Calculated properties

crystal; symmetry; system; theory; remark; result
LaZnGaAl2; Imm2; -; MACE-MPA-0 (machine-learned potential); without LO-TO splitting; highest-frequency Γ mode without LO–TO splitting 323 cm⁻¹
K2NaAuO; P4/mmm; -; HSE06; -; E_f -0.74 eV per atom
Au3GaBi2; I4/mmm; -; PBEsol; without LO-TO splitting; highest-frequency Γ mode without LO–TO splitting 201 cm⁻¹
NbTi2Mo5; I4/mmm; -; rev-vdW-DF2; -; computed bandgap 0.00 eV
CsClF6; R-3; -; r2SCAN; -; computed Eg (direct) 3.699 eV
Co2RhNi3Cd6; Immm; -; HSE06; -; computed bandgap 0.00 eV
Ge2S3Se; P-3m1; -; rVV10; -; "c33 34.75 GPa; c44 9.17 GPa; νH 0.274"
ordered Si0.5Ge0.5Cl2; Pmn21; +1% equibiaxial strain in (100); HSE06+D3; -; atomic volume 31.0 Å³/atom
Sr5Ca3Ru2N8; P1; -; AM05; doubtful: it includes the strain energy of another functional's geometry; E_f -0.77 eV per atom
β1-Cu3Al; -; -; MS-PBEl; -; atomic volume 12.1 Å³/atom
PbLa2TiO6; R-3; -; HSE06; -; atomic volume 15.0 Å³/atom
LuTaS4; C2/c; +1.5% [001] uniaxial strain, lateral dimensions fixed; PET-MAD-S 1.6 (machine-learned potential); -; wavenumber of the lowest-lying optical phonon at the Brillouin zone centre (negative if imaginary) 67.72 cm⁻¹
Mo2CSi; Pmn21; -; r2SCAN+SOC; -; E_f -0.10 eV per atom
CaAgZn2; R3m; -; HSE06; -; computed bandgap 0.00 eV
InGa2AlAs4; I-42m; -; HSE06; -; computed Eg (direct) 1.302 eV
GeSi3C3Sn; Cm; +1% biaxial strain in the (010) plane, other dimensions held; PBEsol; -; computed bandgap 0.00 eV